DFT results

bare Ru(0001) vs. a-SiO2 (4.1 OH/nm²), initial uptake of RuO4 after the inhibitor butylamine (100 Pa; a full layer wherever it stays), under 10 Pa of precursor
functional: transition-state theory on rev-vdW-DF2//r²SCAN+rVV10 (no better than guessing on published processes)
remark: this method missed its lab check on sticking probabilities; first steps on ideal surfaces, not a film's selectivity; one patch of a glass that a learned potential made; the limits are for a further step that takes 1 s or no time; the slab has a lower form; this approach missed its lab check on selectivity; uptake on Ru(0001) may be too high
lower bound on log10 of the ratio of uptake rates, Ru(0001) to SiO2, at 150 °C: 12.2
lower bound on log10 of the ratio of uptake rates, Ru(0001) to SiO2, at 250 °C: 10.7
lower bound on log10 of the ratio of uptake rates, Ru(0001) to SiO2, at 350 °C: 9.6
upper limit of the common logarithm of the uptake rate on Ru(0001) divided by that on SiO2, 150 °C: 24.7
upper limit of the common logarithm of the uptake rate on Ru(0001) divided by that on SiO2, 250 °C: 23.1
upper limit of the common logarithm of the uptake rate on Ru(0001) divided by that on SiO2, 350 °C: 21.9